We ran OFR2 on Pt2NiAl3 (R3m) and found that its N(E) within ~0.4 eV of E_F is 0.509 states/eV per atom. When Nb2Ru6B (niobium ruthenium boride) (Fm-3m) is calculated with HSE12, the N(E) within ~0.2 eV of E_F is 0.177 states/eV per atom. We ran GGA-PBEsol on Ga2Al3As3Sb2 (Imm2) and found that its B_0 is 62 GPa. When a (001)-oriented surface of CrPd2Au6 intermetallic (C2/m) (film 18.2 angstroms in thickness) is calculated with TM (remark: not the ground state; doubtful: it includes the strain energy of another functional's geometry), the surface energy γ is 1.59 J m⁻². We ran r²SCAN on F_i^{×} in FrIBrCl (R3m) (32-atom supercell) and found that its cell spin magnetic moment is 1 μB and its maximum local spin moment is 0.309 μB. We ran r²SCAN on a (001) film of CrAl2 (about 12 Å thick, with Mg for the outermost Al) and found that its magnetic moment per atom is 1.03 μB per atom. When a (110)-oriented surface of TaW5Mo4 intermetallic (P4/mmm) (film 4.5 angstroms in thickness) is calculated with HSE, the WF is 4.66 eV. We ran r²SCAN on SnGe2SiC2 (P1) and found that its calculated density is 5.405 g/cm^3, its mean distance to the closest neighbouring atom is 1.898 Å, its unit cell dimension a is 6.126 Å, its unit cell dimension b is 6.195 Å, its c is 6.271 Å and its ⟨d_NN⟩ for Ge is 2.078 Å.